DFT results

Formula  Symmetry  System  Functional  Remark  Result
α-cristobalite SiO₂(101) surface with 4.9 single silanol groups per nm²  -  band of the O-H stretch of hydrogen-bonded OH bonded to Si (the higher in wavenumber of 2 such; one mode per cell) at the reacting site after the step O-Ru(C5H5)(CO)2* + H2O → O-Ru(OH)(CO)2* + CpH (earlier: RuCpEt(CO)2 binds at O-H and loses Et as C2H6), A_cell = 1.6 nm²  r²SCAN+rVV10  not checked against measurements; the product may have lower forms  IR intensity per cell with the field normal to the surface 0.1 km/mol
Ta(110) (clean surface)  -  ordered monolayer of the thiol C11H25NS (R-SH → RS* + ½ H2, R = 11-aminoundecyl), 3.72 molecules/nm², 2 per cell  r²SCAN+rVV10 on rev-vdW-DF2 geometries  this kind of calculation missed its lab check; such changes were mostly too negative  change in work function after coating (Δφ) -2.71 eV
amorphous In-Ga-Zn-O (In:Ga:Zn = 2:3:1)  -  H atom (neighbours Ga at 1.62 Å (which has 3 O), Ga at 2.16 Å (5 O); nearest O at 2.55 and 2.60 Å) at an O vacancy holding one H (charge +1; as H on metal; the missing O was bonded to 2 In and 2 Ga; nearest metals Ga at 1.9 Å, Ga at 2.2 Å, In at 2.4 Å, In at 2.4 Å and Zn at 3.5 Å)  HSE06 on r²SCAN geometries  such values missed their lab check, which had only other elements; a learned potential made the glass  ²H quadrupole coupling constant C_Q 0.070 MHz; electric-field-gradient (EFG) asymmetry η 0.03
a-HfO₂/a-Al₂O₃ interface with a nearby oxygen vacancy  -  site in the amorphous Al₂O₃ film, 5.0 Å off interface 1, CN = 3 (Al)  DFT-HSE06  one site in one model; a metastable level; includes a wider rearrangement of the stack; not converged with the cell's size; an unsure charge correction; this method missed its lab check; includes rebonding  vertical charge transition level above the VBM of amorphous HfO₂ (charge +1 → 0) 5.36 eV; E_relax after vertical transition (+1 → 0) 2.12 eV; vertical charge transition level above the VBM of amorphous HfO₂ (charge 0 → +1) 0.75 eV; E_relax after vertical transition (0 → +1) 2.49 eV; ΔQ (+1/0) 27.6 amu^½ Å
HCOOH on a fluorinated rutile TiO₂(110) slab with 5.2 terminal and 5.2 bridging F per square nanometre  -  associative (non-dissociative) adsorption at 0.87 nm⁻²  r²SCAN+rVV10  not checked against measurements; depends on the slab's thickness; the surface is metastable, as it has a lower form  ΔE_ads (negative means binding) -0.42 eV
a 4-atom Fe cluster on bare RuAl(110)  -  lowest form found, unreacted with the surface  RPBE  the same calculation in r2SCAN+rVV10 missed its lab check  Eb = [n E_adatom/slab − E_cluster/slab − (n − 1) E_slab]/n 0.15 eV; ΔE for detaching one adatom to infinite separation on the surface 0.39 eV; energy per atom relative to the bulk metal 0.55 eV; cluster binding energy per atom with respect to atoms in vacuum (> 0 if bound) 3.72 eV; dissociation energy into adsorbed 2-atom and 2-atom clusters 0.42 eV
solid Pd(C11H5F6N2)(acac) (C11H5F6N2 has SMILES FC(F)(F)c1cc(C(F)(F)F)c(-c2ccccn2)[n-]1)  -  molecular solid, space group: P1̄, formula units per primitive cell: 2  rev-vdW-DF2  this method missed its lab check on differences between like compounds; this functional's sublimation energies depend on the pseudopotentials  static-lattice sublimation energy 150.3 kJ/mol; heat of sublimation at 298 K 145.3 kJ/mol; rigid-molecule static sublimation energy (in-crystal molecular geometry) 152.1 kJ/mol; molecular relaxation energy (gas-phase minimum minus isolated molecule at its crystal geometry) -1.8 kJ/mol
amorphous Y2O3  -  one He atom, at one cell's bottleneck, in a ring of 3 Y and 3 O atoms, centred 1.77 Å from the nearest atom of the undisturbed glass, closest contact He to O 2.06 Å  r²SCAN+rVV10  a learned potential made the glass; bonds of the glass change; counted from a lower form of the glass  jump distance 4.5 Å; greatest start-to-end displacement of an atom of the glass matrix in the activated hop 0.2 Å; hopping barrier for that one jump from its shallower minimum, using coarser settings 1.15 eV; barrier height of that single hop above the lower of its two minima, at coarser numerical settings 1.38 eV
wurtzite AlN  P6₃mc  W replacing Al, charge +2, spin 1/2, about Cs symmetry, nucleus: N with 1 W at 1.94 Å and 3 Al at 1.94 to 1.95 Å, 1.94 Å from the atom with the most spin  r²SCAN on HSE06 geometries  -  ¹⁴N NQCC -0.84 MHz; N↑ − N↓ in the atom's Voronoi cell 0.069 electrons
the reaction O2* → 2 O* on Ir(211) precovered with 1.6 (MeCp) per nm²  -  1.82 nm² cell  rev-vdW-DF2  this method missed its lab check on clean surfaces' barriers; an adsorbed state may be short-lived; no saddle was found on the path  peak energy of the proposed reaction pathway with respect to the adsorbed reactant 0.00 eV
aqueous cleavage of the Ge-O bond of Ge(OH)3-OSiH3 (a cluster model of SiGe's oxide) by oxalic acid  -  3 additional explicit water molecules, 1 M etchant, associative mechanism  ωB97M-V/C-PCM//B3LYP-D4  this method missed its lab check  product-complex free energy at 25 °C, referenced to the free reactants 22.6 kJ/mol
reaction Hf(CH2)(CH3)Cp2* → Hf(CH3)Cp2* + CH2* on Hf/N-terminated HfN(100)  -  -  optB88-vdW//rev-vdW-DF2  the same calculation in rev-vdW-DF2 missed its lab check  activation barrier relative to the adsorbed reactant 1.14 eV
GeSe₂ with an amorphous structure  -  one Cl2 molecule, at rest in the deepest energy well of a single cell, centered 3.25 Å from the closest atom of the undisturbed matrix, with a closest contact of 2.69 Å between Cl and Se  r²SCAN+rVV10  a learned potential made the glass; for the intact gas, which may also react with the glass; the gas is partly an ion, which semilocal DFT favours  rigid-host harmonic ω_max of the guest 280 1/cm; 2nd highest harmonic frequency from the guest-only partial Hessian 180 1/cm; harmonic vibrational frequency of the guest's 3rd highest mode with the glass atoms frozen 150 1/cm; 4th highest harmonic eigenfrequency of the guest with the glass immobilised 80 1/cm; 5th highest harmonic eigenfrequency of the guest with the glass immobilised 70 1/cm; 6th highest harmonic eigenfrequency of the guest with the glass immobilised 50 1/cm
polar orthorhombic (Pca21) HfO2 with Y on 6.25% of the cation sites and compensating vacancies on 1.56% of the O sites, with the dopants filling adjacent cation planes in turn, normal to the polar phase's c axis  -  stress-free, Hf30Y2O63 cell, uniform polarization reversal through the tetragonal structure  DFT-r2SCAN  -  spontaneous polarisation along c, taken as half the switched charge 48.0 μC/cm2
ZrN  Fm3̄m  Br interstitial, Br pushes one N aside and takes its lattice position, Br₂ atmosphere at 1 bar, barring compound formation  RPBE on rescaled r²SCAN geometries  not checked against measurements; the small cell strains the interstitial, raising its energy  base-10 logarithm of the solid solubility of bromine at 100 °C in atoms per matrix atom -126.3; base-10 logarithm of the solid solubility of bromine at 400 °C in atoms per matrix atom -72.1; base-10 logarithm of the solid solubility of bromine at 800 °C in atoms per matrix atom -46.9
metathesis reaction RuHF₄ + SiH₄ → RuH₂F₃ + SiH₃F in the gas phase  -  -  transition-state theory with Eckart tunneling on ωB97M-V//ωB97X-D3(BJ)  not checked against measurements; needs a change of spin, so may be far slower  log10 of the high-pressure-limit rate constant (cm³ molecule⁻¹ s⁻¹) at 100 °C on the quartet surface -19.1; log10 of the high-pressure-limit rate constant (cm³ molecule⁻¹ s⁻¹) at 200 °C on the quartet surface -17.8; log10 of the high-pressure-limit rate constant (cm³ molecule⁻¹ s⁻¹) at 300 °C on the quartet surface -16.9; log10 of the high-pressure-limit rate constant (cm³ molecule⁻¹ s⁻¹) at 400 °C on the quartet surface -16.2